Calculated properties

Compound; Space group; Functional; Remark; Result
Rb2ScCl5; P4/mmm; SCAN+rVV10; doubtful; hole mass (harmonic mean over directions) 1.451 m_e
AgBSe₂; I4̄2d, #122; DFT-HSE06; -; hole mass (harmonic mean over directions) 0.366 m_e
KInC₂O₆; R3̄, #148; DFT (LDA); -; hole mass (harmonic mean over directions) 2.901 m_e
KAuH2; R-3m; DFT (LDA); doubtful: it relaxed to a cell whose proportions differ from the given one's by over 8%; "hole mass (harmonic mean over directions) 2.362 m_e; elastic constant C11 20.59 GPa; elastic constant C12 23.30 GPa; elastic constant C13 22.97 GPa; elastic constant C33 37.51 GPa"
KGaH2; Cmcm; SG4; doubtful; hole mass (harmonic mean over directions) 0.292 m_e
LuAgSe₂; P2/m, #10; DFT (LDA); -; hole mass (harmonic mean over directions) 0.247 m_e
MgHgZnS₃; Imm2, #44; DFT-r2SCAN; -; hole mass (harmonic mean over directions) 0.471 m_e
Li₂PbGeTe₂SSe; Cm, #8; DFT-r2SCAN; doubtful; hole mass (harmonic mean over directions) 0.549 m_e